Formula, Space group, Theory, Result
La3Ir2CuIn3, #189, r²SCAN, interband contribution to ε2 at 0.5 eV 63; interband contribution to ε2 at 0.75 eV 35; interband contribution to ε2 at 1 eV 35; interband contribution to ε2 at 1.25 eV 28; interband contribution to ε2 at 1.5 eV 28; interband contribution to ε2 at 2 eV 19
PtAsO4, I41md, r²SCAN, interband contribution to ε2 at 3 eV 3.1; interband contribution to ε2 at 5 eV 5.1
La4Se3S, #65, r2SCAN+rVV10, interband contribution to ε2 at 3 eV 2.2; interband contribution to ε2 at 5 eV 6.8
YSc2MgZn4, R-3m, r²SCAN, interband contribution to ε2 at 0.5 eV 83; interband contribution to ε2 at 0.75 eV 32; interband contribution to ε2 at 1 eV 21; interband contribution to ε2 at 1.25 eV 21; interband contribution to ε2 at 1.5 eV 17; interband contribution to ε2 at 2 eV 18
LaPd9In2, P4/mmm, r²SCAN, interband contribution to ε2 at 0.5 eV 42; interband contribution to ε2 at 0.75 eV 48; interband contribution to ε2 at 1 eV 41; interband contribution to ε2 at 1.25 eV 27; interband contribution to ε2 at 1.5 eV 25; interband contribution to ε2 at 2 eV 23
Rh2CuGe, P4/mmm, r²SCAN, interband contribution to ε2 at 0.5 eV 43; interband contribution to ε2 at 0.75 eV 28; interband contribution to ε2 at 1 eV 23; interband contribution to ε2 at 1.25 eV 29; interband contribution to ε2 at 1.5 eV 29; interband contribution to ε2 at 2 eV 20
Zr4In2CN, #164, r²SCAN, interband contribution to ε2 at 0.5 eV 27; interband contribution to ε2 at 0.75 eV 29; interband contribution to ε2 at 1 eV 33; interband contribution to ε2 at 1.25 eV 27; interband contribution to ε2 at 1.5 eV 22; interband contribution to ε2 at 2 eV 20
ZrRu3C, Pm-3m, r²SCAN, interband contribution to ε2 at 0.5 eV 31; interband contribution to ε2 at 0.75 eV 24; interband contribution to ε2 at 1 eV 20; interband contribution to ε2 at 1.25 eV 12; interband contribution to ε2 at 1.5 eV 8.5; interband contribution to ε2 at 2 eV 17
V2CoPd, P4/mmm, r²SCAN, interband contribution to ε2 at 0.5 eV 58; interband contribution to ε2 at 0.75 eV 52; interband contribution to ε2 at 1 eV 45; interband contribution to ε2 at 1.25 eV 38; interband contribution to ε2 at 1.5 eV 41; interband contribution to ε2 at 2 eV 31
La6Pt2In, C2/m, r²SCAN, interband contribution to ε2 at 0.5 eV 80; interband contribution to ε2 at 0.75 eV 53; interband contribution to ε2 at 1 eV 44; interband contribution to ε2 at 1.25 eV 35; interband contribution to ε2 at 1.5 eV 28; interband contribution to ε2 at 2 eV 22
Y3Rh9Si2Sb3, #189, r²SCAN, interband contribution to ε2 at 3 eV 12; interband contribution to ε2 at 5 eV 10
SrCa2Zn2, Cmmm, r²SCAN, interband contribution to ε2 at 0.5 eV 57; interband contribution to ε2 at 0.75 eV 40; interband contribution to ε2 at 1 eV 25; interband contribution to ε2 at 1.25 eV 17; interband contribution to ε2 at 1.5 eV 12; interband contribution to ε2 at 2 eV 5.5
Sc4RhGa3, #123, r²SCAN, interband contribution to ε2 at 3 eV 13; interband contribution to ε2 at 5 eV 9.5
YZrIn6, P4/mmm, r²SCAN, interband contribution to ε2 at 3 eV 13; interband contribution to ε2 at 5 eV 8.8
Hf2Au, #139, r²SCAN, interband contribution to ε2 at 0.5 eV 33; interband contribution to ε2 at 0.75 eV 39; interband contribution to ε2 at 1 eV 35; interband contribution to ε2 at 1.25 eV 25; interband contribution to ε2 at 1.5 eV 24; interband contribution to ε2 at 2 eV 20
La2RhCu3Ge4, P-4m2, r²SCAN, interband contribution to ε2 at 0.5 eV 79; interband contribution to ε2 at 0.75 eV 38; interband contribution to ε2 at 1 eV 27; interband contribution to ε2 at 1.25 eV 24; interband contribution to ε2 at 1.5 eV 20; interband contribution to ε2 at 2 eV 17